Formula & Symmetry & Functional & Average volume per atom [Å3/atom] \\
\hline
Nb3B2S & P63/mmc & r2SCAN & 13.5 \\